Simulation summary

Crystal; Space group; Case; Functional; Remark; Result
the gas-phase protolysis Ir(acac)(cod) + HCOOH → Ir(HCOO)(cod) + Hacac; -; Hacac: acetylacetone (enol), acac: acetylacetonate, cod: 1,5-cyclooctadiene; PW6B95-D3(BJ)//ωB97X-D3(BJ); the same calculation in ωB97M-V missed its lab check on activation energies; enthalpic barrier at 298 K from infinitely separated reactants along the singlet reaction path -2.0 kJ mol⁻¹
cubic yttria; Ia-3, #206; N-Si pair (NO–SiY), most stable configuration of each charge state; r2SCAN; not checked against measurements; "relaxation volume of the defect with charge 0 -12.8 Å^3; minimum dE_f/dε over defect orientations for biaxial tensile strain in the (001) plane, charge state 0 80 meV/%; maximum dE_f/dε over defect orientations for biaxial tensile strain in the (001) plane, charge state 0 139 meV/%; dE_f/dε for uniaxial stress ∥ [110] (ε > 0 in tension, q = 0, min. over orientations) 10 meV/%; strain derivative of the defect formation energy for uniaxial stress along [110] (tensile strain positive), charge state 0, maximum over defect orientations 63 meV/%"
reaction Rh(acac)(cod)* → Rh(cyclo[CCH2CH2CHCHCH2CH2CH])(acac)* + H* on Rh(211); -; acac: acetylacetonate, cod: 1,5-cyclooctadiene; RPBE//rev-vdW-DF2; -; "activation barrier relative to the adsorbed reactant 0.28 eV; energy of the activated complex relative to the reactant in the gas phase 0.12 eV"
bare Nb(110); -; reaction AlMe3 → AlMe2* + Me* (dissociative adsorption), 1.23 nm² cell; r²SCAN+rVV10; -; "TS bond length of the Al–C bond that is cleaved 2.65 angstrom; lower bound on the TS imaginary frequency 214 1/cm"